| crystal | symmetry | system | method | result |
|---|---|---|---|---|
| MnPd14Ag | P4/mmm | neutral Ag-on-Pd antisite (site 2 of 5), 32-atom cell | r2SCAN+rVV10 | electronic DOS in a window of about ±0.4 eV centered on the Fermi energy 1.035 states/eV per atom; spin polarisation in the vicinity of the Fermi level -19.73 %; total spin moment per cell 16.29 Bohr magnetons; largest atomic spin magnetic moment 4.297 Bohr magnetons |
| Ca2MgCu3As4 | C222 | Ag_{Cu} defect (4-fold site), substituted fraction x = 1/9 | HISS | electronic DOS in a window of about ±0.4 eV centered on the Fermi energy 0.078 states/eV per atom |
| Y2Sc6O | Fm-3m | Hf substituting for Y, 1 in 8 | r2SCAN+D3(BJ) | electronic DOS in a window of about ±0.4 eV centered on the Fermi energy 1.386 states/eV per atom |
| RuCu4Al10 | I4/mmm | Cd substituting for Al (site 1 of 3), 1 in 20 | r2SCAN meta-GGA | electronic DOS in a window of about ±0.4 eV centered on the Fermi energy 0.356 states/eV per atom |
| RuCoCu2Al6 | P3m1 | - | optB88-vdW | electronic DOS in a window of about ±0.4 eV centered on the Fermi energy 0.389 states/eV per atom |
| Sc3ZnO | P6_3/m | C_{O} defect, substituted fraction x = 1/6 | r2SCAN meta-GGA | electronic DOS in a window of about ±0.4 eV centered on the Fermi energy 0.742 states/eV per atom |
| Hf3TiNbN5 | R3m | neutral V_{Hf} defect (site 1 of 3), 40 atoms per supercell | DFT (PBEsol) | electronic DOS in a window of about ±0.4 eV centered on the Fermi energy 0.317 states/eV per atom |
| MgIn8Bi6 | R-3 | - | r2SCAN+D4 | electronic DOS in a window of about ±0.4 eV centered on the Fermi energy 0.379 states/eV per atom |